Crystal; Space group; Case; Method; Net moment [μB per atom]
monoclinic ScCr2Te4(110); No. 12; 11.3 Å thick film; TM; 1.00
orthorhombic ErNiC2; No. 38; -; DFT (PBEsol); 0.65
tetragonal NdNi2P2(100); No. 139; 3.9 Å thick film; r2SCAN meta-GGA; 0.73
trigonal PbRuTeO6; No. 149; -; HSE06 hybrid DFT; 0.22
tetragonal Ni3Cu; No. 123; -; r2SCAN+SOC; 0.46
ScRuCo2C; P4/mmm; -; DFT (PBEsol); 0.19
CoNi5; Cmmm; (010) surface, 10.4 Å film; DFT (PBEsol); 0.86
monoclinic CuMgP2O7; No. 15; -; B1WC; 0.09